PBE run on Li2NbO6Ta in #5, +0.75% isotropic strain within the (001) plane finished: directionally averaged hole effective mass (harmonic mean) = 1.691 m0, elastic strain energy = 0.664 meV/atom, average in-plane stress (tensile positive) = 1.676 GPa
PBE+D3(BJ) run on cubic lanthanum aluminate in #221, biaxially strained by +1% in the (001) plane, cell otherwise fixed (remark: doubtful) finished: directionally averaged hole effective mass (harmonic mean) = 0.917 m0
rev-vdW-DF2 run on boron phosphide (BP) in #187, -1% isotropic strain within the (0001) plane (remark: doubtful: the k-points may have missed a band edge, or a crossing of bands) finished: directionally averaged hole effective mass (harmonic mean) = 0.213 m0
r2SCAN run on HZO (HfZrO4) in #166 finished: directionally averaged hole effective mass (harmonic mean) = 0.713 m0
PBE run on KLiNb2O6 in #146 (remark: doubtful) finished: directionally averaged hole effective mass (harmonic mean) = 2.005 m0
r2SCAN run on NaCrO2 in C2/m, -1.5% uniaxial strain along [001] finished: directionally averaged hole effective mass (harmonic mean) = 2.411 m0, highest spin magnetic moment among all atomic sites = 2.814 Bohr magnetons
PBE+D3(BJ) run on MgO5Zn4 in #166, +2.25% shear deformation between [0001] and [11-20] finished: directionally averaged hole effective mass (harmonic mean) = 1.147 m0
PBE run on β-K2SO4-type barium orthosilicate, at a pressure of 1.5 GPa (remark: doubtful) finished: directionally averaged hole effective mass (harmonic mean) = 2.886 m0
r2SCAN+rVV10 run on CsNiI3 in P63/mmc (remark: doubtful) finished: directionally averaged hole effective mass (harmonic mean) = 1.879 m0
PBEsol run on tricadmium silicate (Cd3SiO5) in #129 (remark: doubtful) finished: directionally averaged hole effective mass (harmonic mean) = 1.109 m0
PBE+U run on MgO4Zn3 in #25, +0.8% uniaxial deformation along [100] (remark: doubtful) finished: directionally averaged hole effective mass (harmonic mean) = 0.738 m0
PBE run on Al4CdO8Zn in #216 (remark: doubtful) finished: directionally averaged hole effective mass (harmonic mean) = 0.900 m0
r2SCAN run on Cd3ZnPbSeTe4 in C222, on the lattice of Cd3ZnHgSeTe4 (remark: doubtful) finished: directionally averaged hole effective mass (harmonic mean) = 0.504 m0
PBE run on HfSi3O8 in P2/m finished: directionally averaged hole effective mass (harmonic mean) = 1.659 m0
PBEsol run on Li7NbO6 in #146 finished: directionally averaged hole effective mass (harmonic mean) = 1.201 m0
r2SCAN run on ScCu2InO4 in C2/m, +1% biaxial strain in the (010) plane (remark: doubtful) finished: directionally averaged hole effective mass (harmonic mean) = 3.806 m0
PBE run on La4N2S3 in #58 finished: directionally averaged hole effective mass (harmonic mean) = 1.283 m0
PBE+D4 run on SSe2TeZn4 in #6, biaxially strained by +1.5% in the (010) plane, cell otherwise fixed finished: directionally averaged hole effective mass (harmonic mean) = 0.232 m0
r2SCAN run on HfPtSi in #216 finished: directionally averaged hole effective mass (harmonic mean) = 0.402 m0, Voigt–Reuss–Hill shear modulus = 72.90 GPa, polycrystalline Young's modulus (Hill) = 191.9 GPa, c11 = 246.9 GPa, c12 = 137.6 GPa
GFN1-xTB (tight binding) run on SnSi7C8 in Pm, +1.5% biaxial strain in the (001) plane, other dimensions held finished: directionally averaged hole effective mass (harmonic mean) = 1.176 m0, elastic strain energy = 7.937 meV/atom, average in-plane stress (tensile positive) = 7.119 GPa
PBE run on C7Si in #215 finished: directionally averaged hole effective mass (harmonic mean) = 0.417 m0
PBE run on Al4As3P in #25 (remark: doubtful) finished: directionally averaged hole effective mass (harmonic mean) = 0.282 m0
PBE+D3 run on S4SeTeZn6 in #146 finished: directionally averaged hole effective mass (harmonic mean) = 0.372 m0
PBE+D3(BJ) run on LaOBiS2 in P4/nmm, +1.5% uniaxial strain along [110], other dimensions held (remark: doubtful) finished: directionally averaged hole effective mass (harmonic mean) = 1.746 m0